First-principles data

| compound | symmetry | functional | formation energy [eV per atom] |
|---|---|---|---|
| Au2TaF3 | Cm | r²SCAN | -1.9 |